DFT results

| Formula | Space group | Case | Theory | Remark | Result |
|---|---|---|---|---|---|
| zincblende SeZn | F-43m | point defect Mn_i | r2SCAN with HSE06 band edges | a lower state may be missing | zero-phonon line for hole capture in charge state +1 1.80 eV; relaxation energy E_rel (hole capture, initial charge +1) 0.91 eV; mean energy of the phonons coupled to hole capture by a centre of charge +1 19 meV; lower-bound estimate of the Huang–Rhys parameter S for hole trapping in charge state +1 46.8; classical barrier height E_b for nonradiative h⁺ capture at q = +1 0.21 eV; emission FWHM at 300 K for hole capture in charge state +1 0.52 eV |
| monoclinic O2Zr | - | point defect Mo_Zr, charge 0, spin 1, about C1 symmetry, nucleus: Zr with 7 O at 2.05 to 2.28 Å, 3.43 Å from the atom with the most spin | DD-PBE0 on HSE06 geometries | hardly checked against measurements for such a metal; the isotropic part is numerically unsure by about 3 MHz; the isotropic part lacks core polarization | a_iso(⁹¹Zr) -4.74 MHz |